Simulation summary

HSE06 run on Pt5AlP (P4/mmm) finished: computed bandgap = 0.00 eV
evGW@r2SCAN run on AuRb2Cs2IBr2 (Cmmm) finished: computed bandgap = 6.25 eV
HSEsol run on AgLiSe (F-43m) finished: computed bandgap = 1.13 eV
HSE06 run on CdZnMgSe3 (P1) finished: computed bandgap = 2.50 eV